BiNi2GaO6 (R3) by MACE-MPA-0 (machine-learned potential) → bulk modulus B0 175 GPa